Within PBEsol, Mg substituting for In (next to 2 Ga and 10 In) in In6Ga [C2/m] (1 in 24) is found to have an a of 9.858 angstrom, a cell parameter along the b axis of 4.822 angstrom, a cell parameter along the c axis of 7.204 angstrom, an avg. dopant–NN distance (12 neighbors) of 3.224 angstrom and a volume change per atom of -0.913 %.